First-principles data

| Formula | Symmetry | Theory | ΔE_f [eV/atom] |
|---|---|---|---|
| rhombohedral TlAuO2 | R-3m, rhombohedral | DFT-r2SCAN | -0.5 |